DFT results

With r2SCAN, we obtain for diffusion of the O self-interstitial along the (110) twin boundary in monoclinic ZrO2 (with charge 0) (remark: this method missed its lab check) a segregation energy from the same defect in bulk ZrO2 (negative if bound) of -0.34 eV.